Calculated properties

DFT-LDA run on cubic In2Ni (Fm-3m, No. 225), lattice fixed to that of PdIn2 finished: electronic density of states near the Fermi level (within about 0.2 eV) = 0.473 states/eV per atom, average band velocity magnitude at EF = 9.197 10⁵ m/s, max. atomic spin moment ms = 0.000 Bohr magnetons
r2SCAN meta-GGA run on hexagonal Ti4PN2S (P-6m2, No. 187) finished: electronic density of states near the Fermi level (within about 0.2 eV) = 0.391 states/eV per atom
DFT (PBEsol) run on CaCu2 (Imma) finished: electronic density of states near the Fermi level (within about 0.2 eV) = 0.381 states/eV per atom, arithmetic mean of the Voigt and Reuss shear moduli = 29.00 GPa, Hill Young's modulus EH = 76.10 GPa, direction-averaged Drude plasma frequency = 4.960 eV, (ρλ)_avg over directions = 13.88 10⁻¹⁶ Ω m², Poisson's ratio from the Hill-averaged bulk and shear moduli = 0.312
SCAN run on B20 AlPt, biaxially strained by -0.8% in the (111) plane finished: electronic density of states near the Fermi level (within about 0.2 eV) = 0.182 states/eV per atom
HSE06 hybrid DFT run on tetragonal In2Fe2LaB (P4/mmm, No. 123) finished: electronic density of states near the Fermi level (within about 0.2 eV) = 0.121 states/eV per atom
r2SCAN+SOC run on IrPtAl2 (Pmmm) finished: electronic density of states near the Fermi level (within about 0.2 eV) = 0.246 states/eV per atom, average band velocity magnitude at EF = 8.449 10⁵ m/s
r2SCAN meta-GGA run on orthorhombic scandium digermanide (Cmcm, No. 63), +3.6% [001] uniaxial strain, lateral dimensions fixed finished: electronic density of states near the Fermi level (within about 0.2 eV) = 0.381 states/eV per atom, strain energy per atom = 13.11 meV per atom, uniaxial normal stress (compression negative) = 6.173 GPa
DFT-LDA run on A15 trichromium silicide finished: electronic density of states near the Fermi level (within about 0.2 eV) = 0.647 states/eV per atom
r2SCAN meta-GGA run on tetragonal Zr4CN (I-4m2, No. 119) finished: electronic density of states near the Fermi level (within about 0.2 eV) = 0.437 states/eV per atom, direction-averaged Drude plasma frequency = 3.674 eV, intraband plasma frequency ωp (E ∥ ab) = 3.517 eV, c-axis Drude plasma frequency = 3.970 eV, (ρλ)_avg over directions = 17.46 10⁻¹⁶ Ω m², ρ0λ within the basal plane = 17.61 10⁻¹⁶ Ω m²
r2SCAN meta-GGA run on Ru3CuAl2 (P4/mmm) finished: electronic density of states near the Fermi level (within about 0.2 eV) = 1.070 states/eV per atom, direction-averaged Drude plasma frequency = 6.119 eV, intraband plasma frequency ωp (E ∥ ab) = 6.658 eV, c-axis Drude plasma frequency = 4.865 eV, (ρλ)_avg over directions = 6.096 10⁻¹⁶ Ω m², ρ0λ within the basal plane = 5.281 10⁻¹⁶ Ω m²
HSE06 hybrid DFT run on orthorhombic Al4Pd2YBa (Amm2, No. 38) finished: electronic density of states near the Fermi level (within about 0.2 eV) = 0.425 states/eV per atom, arithmetic mean of the Voigt and Reuss shear moduli = 30.32 GPa, Hill Young's modulus EH = 78.64 GPa, Poisson's ratio from the Hill-averaged bulk and shear moduli = 0.297, polycrystalline longitudinal sound velocity = 4.462 km/s, transverse acoustic velocity vT in polycrystalline form = 2.397 km/s
r2SCAN meta-GGA run on hexagonal Hf2GeN (P63/mmc, No. 194) finished: electronic density of states near the Fermi level (within about 0.2 eV) = 0.337 states/eV per atom